Calculated properties

Task: estimate the mBEEF result for a Nb2W3Mo4(0001) slab (P-3m1, #164) (16.6 Å thick film) (remark: doubtful: it includes the strain energy of another functional's geometry).
Answer: surface energy 3.35 J/m²

Q: What does r2SCAN give for a KInSbH(11-20) slab (R3m, #160) (11.3 Å thick film)?
A: The surface energy is 0.40 J/m².

Task: estimate the PBEsol+D3(BJ) result for a BaMg2AuZn(100) slab (I4mm, #107) (9.0 Å thick film) (remark: doubtful: it includes the strain energy of another functional's geometry).
Answer: surface energy 0.99 J/m²

Q: What does r2SCAN give for a CdZnO2(110) slab (Cmc21, #36) (9.1 Å thick film) (remark: doubtful: the cells may differ in a second way, such as a distortion that only some of them made, so their differences needn't come from the stated change)?
A: The surface energy is 1.01 J/m².

Task: estimate the HSEsol result for a BaIrAs2(001) slab (Cmcm, #63) (9.0 Å thick film) (remark: doubtful: it includes the strain energy of another functional's geometry).
Answer: surface energy 0.82 J/m²

Q: What does PBEsol give for the (100) surface of Hf5N4 (I4/m) (7.1 Å film)?
A: The surface energy is 2.34 J/m².

Task: estimate the PET-OMAD-S (machine-learned potential) result for a NbW2(100) slab (Cmmm, #65) (9.6 Å thick film).
Answer: surface energy 3.68 J/m²

Task: estimate the r2SCAN result for a CuSbS2(110) slab (C2/c, #15) (14.7 Å thick film) (remark: doubtful: it includes the strain energy of another functional's geometry).
Answer: surface energy -0.07 J/m²

Q: What does WC give for a WPt8(001) slab (I4/mmm, #139) (5.8 Å thick film) (remark: doubtful: it includes the strain energy of another functional's geometry)?
A: The surface energy is 2.72 J/m².

Q: What does PBEsol give for a RaO(110) slab (Fm-3m, #225) (16.0 Å thick film)?
A: The surface energy is 0.61 J/m².

Task: estimate the PBEsol result for a BaPdInGa(11-20) slab (R3m, #160) (6.7 Å thick film).
Answer: surface energy 0.73 J/m²

Task: estimate the SOGGA result for the (110) surface of Ti3Mo (Imma) (9.0 Å film) (remark: doubtful: it includes the strain energy of another functional's geometry).
Answer: surface energy 2.18 J/m²

Task: estimate the optB88-vdW result for an AgPbSeF(101) slab (P4/nmm, #129) (11.2 Å thick film) (remark: doubtful: it includes the strain energy of another functional's geometry).
Answer: surface energy 0.68 J/m²

Q: What does SevenNet-l3i5 (machine-learned potential) give for a Ta3Al(001) slab (Cmcm, #63) (9.3 Å thick film)?
A: The surface energy is 1.66 J/m².

Q: What does PBEsol give for a MgAuCu2(100) slab (I4/mmm, #139) (7.7 Å thick film)?
A: The surface energy is 1.34 J/m².

Q: What does PBEsol give for a GaAl3N2P2(010) slab (Cm, #8) (3.5 Å thick film)?
A: The surface energy is 0.48 J/m².

Q: What does HSE06 give for a LaPdSn(10-10) slab (P-62m, #189) (19.7 Å thick film) (remark: doubtful: it includes the strain energy of another functional's geometry)?
A: The surface energy is 1.12 J/m².

Task: estimate the r2SCAN+rVV10 result for the (100) surface of BaPd2InAl (P4/nmm) (4.6 Å film).
Answer: surface energy 0.89 J/m²

Q: What does PET-OMat-S (machine-learned potential) give for a CoNi5(110) slab (P4/mmm, #123) (3.5 Å thick film)?
A: The surface energy is 2.38 J/m².

Task: estimate the HISS result for a SrMg2CrN4(110) slab (Pmn21, #31) (8.8 Å thick film) (remark: doubtful: it includes the strain energy of another functional's geometry).
Answer: surface energy 1.08 J/m²

Q: What does HSE06 give for a MgBeSn2As4(100) slab (I-4, #82) (8.7 Å thick film)?
A: The surface energy is 0.83 J/m².

Task: estimate the PBEsol+D3(BJ) result for the (100) surface of RbNaSe (P4/nmm) (9.6 Å film) (remark: doubtful: it includes the strain energy of another functional's geometry).
Answer: surface energy 0.51 J/m²

Task: estimate the r2SCAN result for a BaSr2Zn(110) slab (P4/mmm, #123) (5.6 Å thick film).
Answer: surface energy 0.39 J/m²

Task: estimate the HSEsol result for a Rb2AgTaS4(010) slab (Fddd, #70) (13.5 Å thick film) (remark: doubtful: it includes the strain energy of another functional's geometry).
Answer: surface energy 0.19 J/m²

Q: What does r2SCAN+SOC give for a SrIn5(100) slab (Cmmm, #65) (9.4 Å thick film) (remark: doubtful: it includes the strain energy of another functional's geometry)?
A: The surface energy is 0.52 J/m².

Task: estimate the PBEsol result for the (010) surface of Sc3As2S (Immm) (5.3 Å film).
Answer: surface energy 0.75 J/m²

Q: What does PBEsol give for a Sc2RuGeSi(010) slab (C2/m, #12) (4.0 Å thick film)?
A: The surface energy is 2.04 J/m².

Task: estimate the LDA result for a Rb2MgHF3(100) slab (Immm, #71) (4.0 Å thick film) (remark: doubtful: it includes the strain energy of another functional's geometry).
Answer: surface energy 0.41 J/m²

Task: estimate the PBEsol result for an Ag4Cu(100) slab (P4/nmm, #129) (4.3 Å thick film) (remark: doubtful: the cell's symmetry or starting geometry may have kept it from a lower structure).
Answer: surface energy 1.28 J/m²

Task: estimate the BEEF-vdW result for the (110) surface of V3Ag2 (I4/mmm) (4.2 Å film) (remark: doubtful: it includes the strain energy of another functional's geometry).
Answer: surface energy 1.59 J/m²

Task: estimate the PET-OMAD-S (machine-learned potential) result for the (11-20) surface of In4PSb3 (R3m) (9.0 Å film).
Answer: surface energy 0.40 J/m²

Q: What does PET-OMat-S (machine-learned potential) give for a La6AgGa(100) slab (I4/mmm, #139) (8.0 Å thick film)?
A: The surface energy is 0.58 J/m².